[PBE] (010) brookite TiO₂ surface (Pbca, #61), thickness t = 4.6 Å: ionization energy = 8.1 eV; vs observed: TiO2 (anatase, I41/amd): ionisation energy = 7.3 eV (valence band maximum relative to vacuum)
[RPBE] (112̄0) InBP₂ surface (R3m, #160), thickness t = 7.4 Å: ionization energy = 4.9 eV
[LDA] MgZnO2 (R3m), (11-20) surface, 6.5 Å film: ionization energy = 5.9 eV
[revTPSS] 2H-SnS₂, 2D sheet, 1 layer thick: ionization energy = 6.8 eV; vs observed: SnS2 (P-3m1): ionisation energy = 6.44 eV (single crystal, 300 K, slight surface contamination, possible band bending, XPS)
[PBE] (010) ordered Hf₀.₅Zr₀.₅O₂ surface (P2₁/m, #11), thickness t = 5.4 Å: ionization energy = 5.8 eV
[r2SCAN] (112̄0) CaCN₂ surface (R3̄m, #166), thickness t = 7.4 Å: ionization energy = 4.7 eV
[HSE06@PBE] WSTe, 2D sheet (remark: doubtful): ionization energy = 5.9 eV
[LDA] (010) PbCl2-type CaF₂ surface, thickness t = 8.9 Å: ionization energy = 7.8 eV; vs observed: CaF2 (Fm-3m): ionisation energy = 11.96 eV (printed as work function, Fermi energy plus half the gap)
[HSE06@PBE] wurtzite AlN (P63mc), (10-10) surface, 10.7 Å film: ionization energy = 6.5 eV; vs observed: AlN (P63mc): ionisation energy = 9.5 eV (air-exposed epitaxial film, unchanged after sputter and anneal, synchrotron ARUPS)
[HSE06@PBE] LaAgF4 (R-3m), (11-20) surface, 4.1 Å film: ionization energy = 8.1 eV
[PBEsol] (110) fluorite-type SrF₂ surface, thickness t = 12.0 Å: ionization energy = 6.5 eV; vs observed: SrF2 (Fm-3m): ionisation energy = 10.96 eV (printed as work function, counted from valence band top)
[PBEsol] (101̄0) 2H-InAs surface, thickness t = 11.2 Å: ionization energy = 4.9 eV; vs observed: InAs (F-43m): ionisation energy = 5.42 eV
[PBE+D3(BJ)] Bi₂Te₂Se (R3̄m, #166), 2D sheet, 1 layer thick: ionization energy = 5.4 eV
[PBEsol] beta-Si3N4 (P63/m), (0001) surface, 5.8 Å film: ionization energy = 6.2 eV
[PBE] (112̄0) AlBN₂ surface (P3m1, #156), thickness t = 10.0 Å: ionization energy = 5.0 eV
[PBEsol] (100) Zr₄CAs₄ surface (I4/mmm, #139), thickness t = 4.6 Å: ionization energy = 4.4 eV
[PBE+D3] Al4Te2SeS, sheet: ionization energy = 5.6 eV
[PBEsol] (112̄0) LaYO₃ surface (P3m1, #156), thickness t = 7.6 Å: ionization energy = 4.2 eV
[r2SCAN] frohbergite (FeTe₂), (001)-oriented surface, thickness t = 7.7 Å (remark: doubtful): ionization energy = 4.9 eV
[HSE06] CaMgSi, (010) slab, thickness ≈ 9 Å: ionization energy = 3.5 eV
[vdW-DF-cx] (100) CdSb surface (Pbca, #61), thickness t = 12.8 Å: ionization energy = 4.5 eV
[PBEsol] LuNbO4 (P21), (001) surface, 16.0 Å film: ionization energy = 3.7 eV
[HSE06] (010) In₂GaAsSb₂ surface (Imm2, #44), thickness t = 6.7 Å: ionization energy = 5.0 eV
[LDA] As₂Se₃, neutral selenium monovacancy (site 2 of 3) in a sheet, periodic cell with 30 atoms: ionization energy = 5.1 eV
[HSE06@PBE] (100) ZrO₂ surface (Pca2₁, #29), thickness t = 5.3 Å: ionization energy = 8.5 eV
[r2SCAN] BiSb₅Te₉ (Cm, #8), 2D sheet, 1 layer thick: ionization energy = 5.1 eV
[r2SCAN+rVV10] HfS2 (P63mc), sheet, 4 layers (remark: doubtful): ionization energy = 6.6 eV
[PBEsol] sinoite (Si₂N₂O), (010)-oriented surface, thickness t = 11.1 Å: ionization energy = 6.4 eV
[HSE06] YInN2 (I41/amd), (001) surface, 11.6 Å film (remark: doubtful: the step to a band edge, which was taken from another method's bands, may not hold here): ionization energy = 4.2 eV
[PBEsol] AlGaN2 (R-3m), (10-10) surface, 3.4 Å film: ionization energy = 5.2 eV
[SCAN] (110) Y₂ScInN₄ surface (P4mm, #99), thickness t = 11.9 Å: ionization energy = 3.6 eV
[RPBE] BaZnF4 (Cmc21), (110) surface, 4.0 Å film: ionization energy = 6.6 eV